Calculated properties

When triclinic BaAu2Te2S6 in P-1 is calculated with r2SCAN+rVV10, the first-order pressure coefficient of the electronic gap is -461 meV/GPa, the calculated change in band gap per unit volumetric strain is 2.96 eV, the calculated logarithmic volume derivative of the minimum direct bandgap is 3.65 eV and the modulus of hydrostatic compression is 6.4 GPa.
When Sc6RuSn2 in P-62m is calculated with r²SCAN, the volume-specific absorption cross-section σ_abs/V of a small sphere in H₂O (400–700 nm) is 15 μm²/μm³ and the volume-specific absorption cross-section σ_abs/V of a small sphere in H₂O (700–1350 nm) is 7.0 μm²/μm³.
When hexagonal Ti6GaAs2 in P-62m is calculated with r²SCAN, the Drude plasma frequency is 2.15 eV, the vF,rms is 2.92 ×10⁵ m/s, the bulk resistivity × electron mean free path is 31.5 ×10⁻¹⁶ Ω m², the smallest intraband plasma frequency is 1.53 eV, the max. plasma freq. is 3.03 eV and the resistivity scaling figure of merit ρλ for the best axis is 16.3 ×10⁻¹⁶ Ω m².
When CaInCr2O8 in I-4m2 is calculated with r2SCAN+U, the electron effective mass m* is 2.40 m_e.
We ran r²SCAN on rhombohedral Pd3AuAl4 in R3 and found that its dNN(Pd–Al) is 2.57 Å and its dNN(Au–Al) is 2.63 Å.
When orthorhombic Fe3RhPt4 in Pmma is calculated with r²SCAN, the Fe 3d electron count per atom (filled states) is 6.5, the EF-referenced center of mass of the occupied Fe 3d partial DOS is -3.38 eV, the Rh 4d electron count per atom (filled states) is 8.3, the EF-referenced center of mass of the occupied Rh 4d partial DOS is -2.85 eV, the Pt 5d electron count per atom (filled states) is 9.0 and the EF-referenced center of mass of the occupied Pt 5d partial DOS is -3.75 eV.
When tetragonal Y3InO in I4/mmm is calculated with r²SCAN, the Drude plasma frequency is 2.14 eV, the vF,rms is 2.68 ×10⁵ m/s, the bulk resistivity × electron mean free path is 31.3 ×10⁻¹⁶ Ω m², the smallest intraband plasma frequency is 1.72 eV, the max. plasma freq. is 2.32 eV and the resistivity scaling figure of merit ρλ for the best axis is 26.9 ×10⁻¹⁶ Ω m².
When cubic ScPdAgGa in F-43m is calculated with r²SCAN, the average volume per atom is 17 Å³/atom.
When LiTl2NbS4 in Fddd is calculated with HSE06, the calculated minimum vertical gap between the valence and conduction bands is 2.96 eV, the calculated Eg^SOC is 2.74 eV and the calculated smallest direct gap including spin–orbit coupling (SOC) is 2.88 eV.
We ran r2SCAN+rVV10 on tetragonal Tl5S2I in I4/mcm and found that its normalized first moment of the occupied I 5p projected density of states about the VBM is -2.76 eV.
We ran r2SCAN+rVV10 on Li3Sr2HgSb4 in P-4m2 and found that its reflectance trough wavelength is 610 nm and its reflectance R(λ_dip) is 31 %.
We ran r2SCAN+U on monoclinic Ni2Te3O8 in C2/c and found that its incompressibility is 57 GPa.
When orthorhombic Ba7In3N2 in Cmmm is calculated with r²SCAN, the magnetic moment per atom is 0.0 μB per atom.
We ran r²SCAN on orthorhombic LaZrCu10 in Pmmm and found that its principal EFG component Vzz at the La site is 10.7 ×10²¹ V/m², its La-site field-gradient asymmetry parameter is 0.21, its magnitude of CQ(La) is 53.1 MHz, its highest zero-field quadrupole resonance frequency of the La nuclei is 11.3 MHz, its principal EFG component Vzz at the Zr site is 6.00 ×10²¹ V/m² and its Zr-site field-gradient asymmetry parameter is 0.47.
When cubic La4Pd12As in Im-3m is calculated with r²SCAN, the Re εr at 633 nm wavelength is 8.2 and the imaginary part of the dielectric constant at a wavelength of 633 nm is 15.
We ran r²SCAN on Hf3Ni4Bi4 in I-42m and found that its convex hull distance ΔE_hull is 0.0 meV/atom, its cohesive energy is 4.62 eV/atom, its theoretical density is 11.49 g/cm³ and its formation energy with SOC is -0.319 eV/atom.